{"formula": "bond scission of adsorbed C2H4 that gives CH2CH* and H* on ruthenium (10-11)", "xc": "r2SCAN+rVV10//rev-vdW-DF2", "remark": "not checked against measurements", "reaction energy with each species adsorbed separately [eV]": -0.34}
{"formula": "the reaction CH3C(CH2)CH2* → tmm* + H* on Mo(111)", "case": "tmm: trimethylenemethane", "xc": "RPBE//rev-vdW-DF2", "remark": "not checked against measurements", "reaction energy with each species adsorbed separately [eV]": -0.39}